Calculated properties

Formula & Space group & Case & Functional & Remark & Result & expt. \\
\hline
Hf5Al11 & P4mm & neutral Al vacancy (site 4 of 7), 32-atom cell, Hf-rich & r2SCAN+D3(BJ) & - & defect formation enthalpy ΔH$_f$ 1.40 eV & - \\
trigonal Pd$_2$Ge & P31m & vanadium atom occupying a palladium lattice site (11-fold site), 1 in 18 & WC & doubtful: it includes the strain energy of another functional's geometry & energy of substitution 1.14 eV & - \\
tetragonal Zn$_2$OS & I$\bar{4}$2d & (110) surface, 3.5 Å film & SevenNet-0 (machine-learned potential) & - & E$_{surf}$ 0.36 J/m² & - \\
orthorhombic pentaniobium trisilicide (Nb$_5$Si$_3$) & Fmmm & lead atom occupying a niobium lattice site ($\mathrm{Pb_{Nb}}$) (4-fold site), 1 in 20 & DFT-r2SCAN & - & electronic density of states near the Fermi level (within about 0.4 eV) 0.430 states/eV per atom & - \\
pyrochlore indium germanate & - & tellurium atom occupying a germanium lattice site ($\mathrm{Te_{Ge}}$), 1 in 8 & r2SCAN+rVV10 & - & calculated largest eigenvalue gap in the neighborhood of the Fermi level 1.194 eV; calculated energy separation between the highest filled and lowest empty states 1.194 eV & undoped In2Ge2O7 (C2/m): band gap = 4.43 eV \\
orthorhombic ZrTiTa$_2$Si$_8$ & Pmm2 & manganese atom occupying a titanium lattice site ($\mathrm{Mn_{Ti}}$), 1 in 4 & DFT-r2SCAN & - & lattice parameter a 3.568 Å; b lattice parameter 3.595 Å; cell length c 14.11 Å; average bond length at the dopant site (10 nearest neighbors) 2.628 Å; volume change per atom -0.256 % & - \\
tetragonal V$_3$Au$_2$ & I4/mmm & (110) surface, 8.6 Å film & DFT-HSE06 & doubtful: it includes the strain energy of another functional's geometry & E$_{surf}$ 1.79 J/m² & - \\
orthorhombic Ag$_5$AuCu$_{10}$ & Immm & - & GAM & - & mean atomic volume 15.1 Å3/atom & - \\
trigonal SrYPt$_2$P$_2$ & P$\bar{3}$m1 & - & r2SCAN+SOC & doubtful: it includes the strain energy of another functional's geometry & ΔH$_f$ -1.39 eV atom⁻¹ & - \\
Ba3La3AsP2Se3 & Cm & - & DFT-r2SCAN & - & hole effective mass (harmonic mean over directions) 0.613 m0; Voigt–Reuss–Hill shear modulus 31.62 GPa; E$_{VRH}$ 79.02 GPa; enthalpy of mixing ΔH$_{mix}$ from the R3m end members BaLaPSe and BaLaAsSe 0.604 meV/atom; VRH Poisson's ratio 0.249; polycrystalline longitudinal sound velocity 4.299 km s⁻¹ & - \\
monoclinic Cu$_2$InAlS$_2$Se$_2$ & C2 & (100) surface, 11.0 Å film & DFT-r2SCAN & - & E$_{surf}$ 0.93 J/m² & - \\
rhombohedral CdSn$_2$As$_2$ & R$\bar{3}$m & - & DFT-r2SCAN & - & electronic density of states near the Fermi level (within about 0.4 eV) 0.273 states/eV per atom & - \\
rhombohedral Ba$_2$La$_2$CoTe$_2$O$_{12}$ & R$\bar{3}$ & - & DFT-r2SCAN & - & effective mass of electrons 3.66 m0 & - \\
hexagonal ZrCoC & P$\bar{6}$2m & neutral carbon self-interstitial ($\mathrm{C_{i}}$), 27-atom cell & DFT-r2SCAN & - & electronic density of states near the Fermi level (within about 0.4 eV) 0.319 states/eV per atom; degree of spin polarisation around E$_F$ 5.54 %; net magnetic moment of the simulation cell (spin only) 8.841 μB; maximum spin magnetic moment on a single atom 1.300 μB & - \\
tetragonal AgBSe$_2$ & I$\bar{4}$2d & (110) surface, 10.0 Å film & vdW-DF-C09 & - & valence band maximum below the vacuum level 5.49 eV & - \\
Hf3Cu6Ga5 & C2/m & neutral Ga vacancy (8-fold site), 28-atom cell, from the pure elements & r2SCAN+SOC & doubtful: it includes the strain energy of another functional's geometry & defect formation enthalpy ΔH$_f$ 2.42 eV & - \\